DFT results

When monoclinic Pd₈As₂P(100) in C2/m, monoclinic (13.5 Å thick layer) is calculated with optB88-vdW, the DOS within ~0.2 eV of E_F is 0.469 states/eV per atom. When orthorhombic InMgCa(001) in Pnma, orthorhombic (13.1 Å thick layer) is calculated with r²SCAN, the DOS within ~0.2 eV of E_F is 0.701 states/eV per atom. We ran LDA on a nanosheet of orthorhombic SnWS₄ in Pmmn, orthorhombic (3 layers thick) and found that its DOS within ~0.2 eV of E_F is 0.339 states/eV per atom. We ran r²SCAN on a (100)-oriented slab of Nb₂HfSi₂ (around 10 Å in thickness, indices relative to the ordered structure's axes, outermost Nb exchanged for Zr) and found that its DOS within ~0.2 eV of E_F is 0.629 states/eV per atom. We ran HSE06 on monoclinic RuO₂(100) in C2/m, monoclinic (20.7 Å thick layer) and found that its DOS within ~0.2 eV of E_F is 0.289 states/eV per atom. When orthorhombic WYC₂(110) in Pnma, orthorhombic (7.2 Å thick layer) is calculated with GGA-PBEsol, the DOS within ~0.2 eV of E_F is 0.434 states/eV per atom. We ran optPBE-vdW on a (101̄0)-oriented slab of Ga₂VZr₆ (around 13 Å in thickness, indices relative to the ordered structure's axes, outermost Ga exchanged for Sn) and found that its DOS within ~0.2 eV of E_F is 1.197 states/eV per atom. We ran HSE06 on the (101) surface of RhCu4Zn5 in P4/mmm (5.8 Å film) and found that its DOS within ~0.2 eV of E_F is 0.247 states/eV per atom.